First-principles data

compound; symmetry; case; functional; remark; electron effective mass m* [m_0]; measured
Ga2 O8 P1 V1; P-4; superlattice, 1/1 stacking; SCAN; -; 3.08; -
Rb1 S1 Sc1 Se1; Pm; superlattice, 3/3 stacking; DFT (r2SCAN); doubtful; 0.82; -
Mg2ZrTiO6; R3; 1 + 1 superlattice; MS-B86bl; -; 2.28; -
B2 C2 Li1 Na1; P-3m1; superlattice, 1/1 stacking; DFT (PBEsol); -; 0.41; -
Cu2 K1 Na1 Te2; P-3m1; -; TASK; -; 0.17; -
S1 Se2 Te1 Zn4; P222₁; superlattice, 2/2 stacking; MS0; -; 0.13; -
C3 N6 Sc2; C2/m; -; DFT (PBEsol); -; 0.81; -
S1 Sn1; P2₁/m; -; r2SCAN+rVV10; -; 0.21; S1 Sn1 (orthorhombic, Pnma): electron mass 0.45 m_e (density-of-states)